Calculations on the (Hf(Al) + Zr(Al)) complex in wurtzite aluminum nitride (charge -1, spin 1/2, about Cs symmetry, nucleus: Hf with 5 N at 2.08 to 2.86 Å, part of the defect, 2.78 Å from the atom with the most spin) with PBEsol on HSE06 geometries yield a net spin on the atom (in its Voronoi cell) of 0.179 electrons. Calculations on the (C(O) + Y(Al)) complex in alpha-alumina (charge -1, spin 1/2, about C1 symmetry, nucleus: Y with 5 O at 2.07 to 2.29 Å and 1 C at 2.20 Å, part of the defect, 2.2 Å from the atom with the most spin) with PBEsol on HSE06 geometries yield a net spin on the atom (in its Voronoi cell) of 0.071 electrons. Calculations on a defect pair of vanadium incorporated on the silicon sublattice and a carbon vacancy in 4H-silicon carbide (space group P6_3mc) (4H polytype, charge -2, spin 1/2, on the hexagonal site of C and the quasi-cubic site of Si, about Cs symmetry, nucleus: V with 3 C at 2.12 to 2.26 Å and 3 Si at 2.49 to 2.59 Å, part of the defect and with the most spin) with DD-PBE0 on HSE06 geometries yield a net spin on the atom (in its Voronoi cell) of 1.096 electrons. Calculations on Au on Si's site next to Ga on Si's site in diamond cubic Si (space group Fd-3m) (charge +1, spin 1/2, about Cs symmetry, nucleus: Au with 3 Si at 2.42 to 2.44 Å and 1 Ga at 2.64 Å, part of the defect, 2.42 Å from the atom with the most spin) with DD-PBE0 on HSE06 geometries yield a net spin on the atom (in its Voronoi cell) of 0.144 electrons. With DD-PBE0 on HSE06 geometries, we obtain for F on O's site next to W on Hf's site in HfZrO4 (space group Pc) (polar orthorhombic phase, Hf and Zr in alternate (001) planes, charge +1, spin 1, on the O site with 2 Hf and 1 Zr at a mean 2.11 Å, about C1 symmetry, nucleus: Hf with 7 O at 2.05 to 2.26 Å, 3.48 Å from the atom with the most spin) a net spin on the atom (in its Voronoi cell) of 0.004 electrons. Calculations on Ni on C's site in C (space group Fd-3m) (charge 0, spin 1, about C3v symmetry, nucleus: Ni with 4 C at 1.76 to 1.77 Å, part of the defect and with the most spin) with r²SCAN on HSE06 geometries yield a net spin on the atom (in its Voronoi cell) of 0.779 electrons. Calculations on the (C(O) + Sr(Zr)) complex in monoclinic zirconia (space group P2_1/c) (charge -1, spin 1/2, on the O site with 3 Zr at a mean 2.09 Å, about C1 symmetry, nucleus: C with 1 O at 1.44 Å and 2 Zr at 2.16 to 2.27 Å, part of the defect and with the most spin) with r²SCAN on HSE06 geometries yield a net spin on the atom (in its Voronoi cell) of 0.692 electrons. Calculations on the (F(O) + In(Hf)) complex in m-hafnium oxide (charge -1, spin 1/2, on the O site with 3 Hf at a mean 2.08 Å, about C1 symmetry, nucleus: Hf with 7 O at 2.06 to 2.24 Å, 4.01 Å from the atom with the most spin) with r²SCAN on HSE06 geometries (remark: this charge is never the stable one) yield a net spin on the atom (in its Voronoi cell) of 0.018 electrons.